Simulation summary

[HSE06] zinc-blende BP (space group F-43m), interstitial Si, charge +2 (remark: from a small supercell, whose images affect the defect strongly): interatomic separation r(Si-B) for the 4 B atoms closest to Si = 2.01 Å, interatomic separation r(Si-P) for the 6 P atoms closest to Si = 2.40 Å
[HSE06] c-BN, Si incorporated on the N sublattice, q = -1: interatomic separation r(Si-B) for the 4 B atoms closest to Si = 1.78 Å, harmonic silicon–boron stretch constant for the 4 closest boron atoms = 28.4 eV/Å²